Calculated properties

In₃CuP₂S₂ [P-4m2, no. 115]; HSE12; theoretical E_g (direct): 1.419 eV